Compound, Case, Method, Remark, Result
rutile-structured TiO2 with Ti-site co-substitution of 1 Y and 1 P per 8-f.u. supercell, "lowest-energy configuration found, relaxed to zero stress, space group P1, parent rutile axes with a ≤ b", r²SCAN+rVV10, "not checked against measurements; the cell is polar, so this may be a frozen ferroelectric's response; undoped rutile TiO2 comes out much too soft; includes local shifts around the defects", ionic polarization calculated from formal charges 32.8 μC/cm²
polar o-Hf0.5Zr0.5O2 with 6.25% of the cations replaced by Sc and 1.56% of the O sites left vacant as compensation, "(001) epitaxial film, biaxial strain of -3%, alloy modelled by one Hf15Zr15Sc2O63 SQS, spatially uniform switching via a tetragonal structure", r²SCAN+rVV10, -, V‡ per cation site 32.09 Å3; calculated band gap Eg (at the transition state) 4.33 eV
(010)-oriented freestanding β-Ga2O3 (C2/m) film 10 cation layers thick, "indexed in a 12.2 × 3.0 × 5.8 Å basis, double-sided H2O adsorption, 4 per side per 69 Å² cell", r²SCAN+rVV10, not checked against measurements; sensitive to the arrangement of H, magnitude of the vacuum-level step across the film 0.00 eV
pre-reaction complex of the gas-phase addition MoO2I2 + N2H4 → MoO(NH2NH)(OH)I2, spin singlet, ωB97X-D3(BJ), -, r(H–N) of the scissile bond 1.02 Å; Mayer bond index of the H-N bond that the reaction cleaves 0.98; Mo-N internuclear distance for the bond formed in going from reactants to products 2.26 Å; Mo-N Mayer bond order (bond formed by the reaction) 0.54; H-O internuclear distance for the bond formed in going from reactants to products 2.51 Å; H-O Mayer bond order (bond formed by the reaction) 0.00